First-principles data

The N-Ga pair (N_O–Ga_Mg) in magnesium oxide (MgO) (charge -1, spin 1/2, about C4v symmetry, nucleus: N with 1 Ga at 1.90 Å and 5 Mg at 2.08 to 2.10 Å, part of the defect, 1.9 Å from the atom with the most spin) was studied in DFT-HSE06 (remark: this charge is never the stable one), where its nitrogen-14 hyperfine interaction tensor eigenvalue closest to zero equals 23.9 MHz, its ¹⁴N principal hyperfine coupling constant (middle by magnitude) equals 23.9 MHz, its largest-magnitude principal value of the ¹⁴N hyperfine tensor equals 34.5 MHz and its core contribution to A_iso(¹⁴N) equals -2.80 MHz.
Within DFT-HSE06, the vacancy-N pair (V_Si–N_C) in zinc blende silicon carbide (3C polytype, charge -1, spin 1, about C3v symmetry, nucleus: N with 3 Si at 1.77 Å, part of the defect, 3.43 Å from the atom with the most spin) is found to have a nitrogen-14 hyperfine interaction tensor eigenvalue closest to zero of -1.58 MHz, a ¹⁴N principal hyperfine coupling constant (middle by magnitude) of -1.58 MHz, a largest-magnitude principal value of the ¹⁴N hyperfine tensor of -1.66 MHz and a core contribution to A_iso(¹⁴N) of -0.04 MHz.
Within DFT-HSE06, the Mg-C pair (Mg_Al–C_N) in aluminum nitride (AlN) (charge -1, spin 1/2, about C3v symmetry, nucleus: N with 3 Al at 1.84 to 1.86 Å and 1 Mg at 2.01 Å, 3.34 Å from the atom with the most spin, mean of 3 alike) is found to have a nitrogen-14 hyperfine interaction tensor eigenvalue closest to zero of 1.82 MHz, a ¹⁴N principal hyperfine coupling constant (middle by magnitude) of 1.83 MHz, a largest-magnitude principal value of the ¹⁴N hyperfine tensor of 5.74 MHz and a core contribution to A_iso(¹⁴N) of -1.16 MHz.
B on Si's site next to N on O's site in Si2N2O (Cmc21) (charge -1, spin 1/2, about C1 symmetry, nucleus: N with 3 Si at 1.71 to 1.74 Å, 2.72 Å from the atom with the most spin) was studied in DFT-HSE06, where its nitrogen-14 hyperfine interaction tensor eigenvalue closest to zero equals 6.17 MHz, its ¹⁴N principal hyperfine coupling constant (middle by magnitude) equals 6.25 MHz, its largest-magnitude principal value of the ¹⁴N hyperfine tensor equals 12.3 MHz and its core contribution to A_iso(¹⁴N) equals -1.74 MHz.
Within DFT-HSE06, the Fe-F pair (Fe_Ga–F_N) in gallium nitride (GaN) (charge +1, spin 2, about Cs symmetry, nucleus: N with 3 Ga at 1.91 to 1.94 Å and 1 Fe at 1.95 Å, 1.95 Å from the atom with the most spin) is found to have a nitrogen-14 hyperfine interaction tensor eigenvalue closest to zero of 1.36 MHz, a ¹⁴N principal hyperfine coupling constant (middle by magnitude) of 1.90 MHz, a largest-magnitude principal value of the ¹⁴N hyperfine tensor of 3.17 MHz and a core contribution to A_iso(¹⁴N) of -0.87 MHz.